Computed values

| crystal | case | functional | remark | arithmetic mean of the unsigned ⁷¹Ga quadrupole couplings C_Q (eQV_zz/h) at 38 such gallium sites [MHz] | smallest absolute ⁷¹Ga NQCC (C_Q) across 38 sites where that atom is Ga [MHz] | highest gallium-71 quadrupolar coupling magnitude C_Q across 38 sites where the atom is gallium [MHz] | 1σ spread in the absolute ⁷¹Ga quadrupole coupling constant C_Q across 38 sites where the atom is Ga [MHz] |
|---|---|---|---|---|---|---|---|
| non-crystalline Ga-Zn oxide of metal composition Ga:Zn = 1:1 | metal with a share of the trapped electrons at interstitial H (charge -1; with two electrons trapped on metals) | DFT-r2SCAN | such values missed their lab check; a learned potential made the glass; some sites may ionize in a larger cell; most sites include a lasting rearrangement of the glass | 26.1 | 10.1 | 42.1 | 7.0 |